First-principles data

* rhombohedral Y8P3NTe4 in No. 166: r²SCAN reflectivity at 450 nm 29 %, reflectivity at 550 nm 30 %, reflectivity at 633 nm 29 %, reflectivity at 650 nm 29 %
* trigonal TaVGaC in No. 164: r²SCAN reflectivity at 450 nm 49 %, reflectivity at 550 nm 46 %, reflectivity at 633 nm 49 %, reflectivity at 650 nm 49 %
* tetragonal SrCuBiAs in No. 129: r2SCAN+rVV10 reflectivity at 450 nm 24 %, reflectivity at 550 nm 48 %, reflectivity at 633 nm 64 %, reflectivity at 650 nm 65 %
* cubic Ni3AuN in No. 221: r²SCAN reflectivity at 450 nm 38 %, reflectivity at 550 nm 40 %, reflectivity at 633 nm 38 %, reflectivity at 650 nm 40 %